Calculations on tetragonal Cd2Mg3Te6Zn [P-4m2] with DFT (PBEsol) yield a C13 of 33.95 GPa, a C33 of 51.21 GPa, a C44 of 18.20 GPa, a VRH Poisson's ratio of 0.346, a longitudinal wave speed c_L in a polycrystal of 3.484 km s⁻¹ and a transverse wave speed c_T in a polycrystalline solid of 1.692 km s⁻¹.
With DFT (PBEsol), we obtain for tetragonal As2Ca2KRb [P4mm] a C13 of 16.91 GPa, a C33 of 38.04 GPa, a C44 of 5.79 GPa, a VRH Poisson's ratio of 0.300, a longitudinal wave speed c_L in a polycrystal of 3.571 km s⁻¹ and a transverse wave speed c_T in a polycrystalline solid of 1.909 km s⁻¹.
Calculations on KLaSe2 [P-3m1] with DFT (PBEsol) yield a C13 of 14.69 GPa, a C33 of 58.83 GPa, a C44 of 12.63 GPa, a VRH Poisson's ratio of 0.278, a longitudinal wave speed c_L in a polycrystal of 3.573 km s⁻¹ and a transverse wave speed c_T in a polycrystalline solid of 1.981 km s⁻¹.
With DFT (PBEsol), we obtain for CsBaAs [P4/nmm] a C13 of 11.65 GPa, a C33 of 29.33 GPa, a C44 of 2.26 GPa and a VRH Poisson's ratio of 0.342.
Calculations on hexagonal AuSbSr [P-6m2] with DFT (PBEsol) yield a C13 of 20.75 GPa, a C33 of 67.60 GPa, a C44 of 19.52 GPa, a VRH Poisson's ratio of 0.294, a longitudinal wave speed c_L in a polycrystal of 3.337 km s⁻¹ and a transverse wave speed c_T in a polycrystalline solid of 1.804 km s⁻¹.
Calculations on tetragonal NiTi2Zr [P4/mmm] with hybrid DFT (HSE06) yield a C13 of 93.89 GPa, a C33 of 174.5 GPa, a C44 of 59.71 GPa, a VRH Poisson's ratio of 0.304, a longitudinal wave speed c_L in a polycrystal of 5.777 km s⁻¹ and a transverse wave speed c_T in a polycrystalline solid of 3.068 km s⁻¹.
Calculations on trigonal BaO6TiW [P312] with hybrid DFT (HSE06) yield a C13 of 50.13 GPa, a C33 of 107.6 GPa, a C44 of 29.65 GPa, a VRH Poisson's ratio of 0.325, a longitudinal wave speed c_L in a polycrystal of 5.108 km s⁻¹ and a transverse wave speed c_T in a polycrystalline solid of 2.599 km s⁻¹.
Calculations on rhombohedral AuGaS2 [R-3m] with DFT (PBEsol) yield a C13 of 55.10 GPa, a C33 of 328.4 GPa, a C44 of 8.96 GPa and a VRH Poisson's ratio of 0.368.
Calculations on YPdAs [P-6m2] with DFT (PBEsol) yield a C13 of 59.57 GPa, a C33 of 131.5 GPa, a C44 of 44.35 GPa, a direction-averaged ω_p of 3.941 eV, an ab-plane unscreened plasma frequency of 3.734 eV and a c-axis Drude plasma frequency of 4.326 eV.
With DFT (PBEsol), we obtain for rhombohedral AtBa2CsO6 [R-3] a C13 of 18.63 GPa, a C33 of 68.94 GPa, a C44 of 15.35 GPa, a VRH Poisson's ratio of 0.332, a longitudinal wave speed c_L in a polycrystal of 3.289 km s⁻¹ and a transverse wave speed c_T in a polycrystalline solid of 1.651 km s⁻¹.
Calculations on rhombohedral SeTe4Zn5 [R3m] with DFT (PBEsol) yield a C13 of 30.50 GPa, a C33 of 97.10 GPa, a C44 of 21.65 GPa, a VRH Poisson's ratio of 0.296, a longitudinal wave speed c_L in a polycrystal of 3.877 km s⁻¹ and a transverse wave speed c_T in a polycrystalline solid of 2.085 km s⁻¹.
Calculations on tetragonal MnVZn [I4mm] with hybrid DFT (HSE06) yield a C13 of 118.3 GPa, a C33 of 203.0 GPa, a C44 of 113.2 GPa, a VRH Poisson's ratio of 0.245, a longitudinal wave speed c_L in a polycrystal of 6.471 km s⁻¹ and a transverse wave speed c_T in a polycrystalline solid of 3.760 km s⁻¹.
With DFT (PBEsol), we obtain for trigonal Al6AsSb5 [P3m1] a C13 of 30.40 GPa, a C33 of 108.5 GPa, a C44 of 26.67 GPa, a VRH Poisson's ratio of 0.272, an empirical-model Hv of 4.545 GPa and a longitudinal wave speed c_L in a polycrystal of 4.801 km s⁻¹.
Calculations on hexagonal LaPdSi [P-6m2] with hybrid DFT (HSE06) yield a C13 of 70.72 GPa, a C33 of 108.7 GPa, a C44 of 22.16 GPa, a VRH Poisson's ratio of 0.379, a longitudinal wave speed c_L in a polycrystal of 4.366 km s⁻¹ and a transverse wave speed c_T in a polycrystalline solid of 1.925 km s⁻¹.
With DFT (PBEsol), we obtain for rhombohedral CdIn2O6Si [R-3] a C13 of 72.86 GPa, a C33 of 248.1 GPa, a C44 of 53.96 GPa, a VRH Poisson's ratio of 0.305, a longitudinal wave speed c_L in a polycrystal of 6.084 km s⁻¹ and a transverse wave speed c_T in a polycrystalline solid of 3.223 km s⁻¹.
Calculations on WRh2Al [P4/mmm] with DFT (r2SCAN) yield a C13 of 186.9 GPa, a C33 of 388.3 GPa, a C44 of 177.8 GPa, a VRH Poisson's ratio of 0.261, a longitudinal wave speed c_L in a polycrystal of 6.108 km s⁻¹ and a transverse wave speed c_T in a polycrystalline solid of 3.475 km s⁻¹.